{"formula": "reaction [MoO(OH)4]⁻ + HF ⇌ [MoOF(OH)3]⁻ + H2O in aqueous solution", "xc": "ωB97M-V/C-PCM//B3LYP-D4 with no outer waters", "remark": "not checked against measurements, and ωB97M-V/SMD's mean absolute error on binding constants is 8.1 log units", "log10 of the equilibrium constant at 25 °C": 8.4}
{"formula": "AlHF(ads) on Mo(110)", "xc": "r2SCAN+rVV10//rev-vdW-DF2", "remark": "the same calculation in rev-vdW-DF2 missed its lab check; some starts fell apart, so it may be short-lived", "formation energy (against Al(s) and HF(g)) [eV]": -3.01}
{"formula": "BaZnPb", "sg": "P6_3/mmc", "case": "at the r2SCAN equilibrium geometry", "xc": "r2SCAN with spin–orbit coupling + Boltzmann transport with a constant mean free path", "remark": "the same calculation in r2SCAN missed its lab check; so anisotropic that a polycrystal's value can lie far from the mean", "apparent carrier density from the size of the mean Hall coefficient at 295 K [×10²² cm⁻³]": 0.120, "Hall mobility at 295 K per nm of mean free path [cm²/(V s)]": 4.36}
{"formula": "P42/nmc-phase ZrO2 whose cation sites are 6.25% Er and whose O sites are 1.56% vacant, the vacancies compensating the dopant", "case": "film constrained in plane to the (001) net of the polar phase, biaxially strained by 0%, own lowest-energy orientation, alloy modeled by one Zr30Er2O63 SQS", "xc": "LDA", "remark": "not checked against measurements", "mean optical permittivity": 5.47}